DFT results

- rock-salt MgO with 1 Be for Mg in 16 formula units, (111) film at +1% biaxial strain, space group Cm, pseudocubic axes a ≤ b ≤ c, single domain at 0 K and fixed strain: DFT (LDA) (remark: the same calculation in r2SCAN+rVV10 missed its lab check; r2SCAN+rVV10 misses the rise in permittivity seen in real (Be,Mg)O films) ⟨ε_s⟩ 10.2, static dielectric constant ε_s normal to the film plane 10.0, ε_a(0) 10.1, static dielectric constant along b 10.2, static dielectric constant along c 10.2
- amorphous InGaZnO4 (a-InGaZnO4), Ga atom (bonded to 5 O; 3.78 Å from the defect) at an O vacancy holding two H (charge 0; as two H on metals; the missing O was bonded to 2 Ga and 1 Zn; nearest metals Ga at 1.9 Å, Zn at 2.1 Å, Ga at 2.5 Å, Ga at 3.1 Å and Zn at 3.4 Å): DFT-r2SCAN (remark: such values missed their lab check; a learned potential made the glass) C_Q(⁷¹Ga) 8.5 MHz, EFG tensor asymmetry 0.08
- an isolated pair of neutral Co and Ba atoms, lowest electronic state found, relative to the separate atoms: scalar-relativistic PBE0 (remark: not checked against measurements) interatomic potential at 0.7 Å 685.6 eV, interatomic potential at 0.8 Å 407.7 eV, interatomic potential at 0.9 Å 241.6 eV, interatomic potential at 1 Å 144.3 eV, interatomic potential at 1.1 Å 87.19 eV, interatomic potential at 1.2 Å 53.12 eV
- dissociative electron attachment to gas-phase PFCl2 yielding Cl⁻ and PFCl: PBE0-D3(BJ)//ωB97X-D3(BJ) (remark: not checked against measurements) thermochemical threshold at 0 K -0.08 eV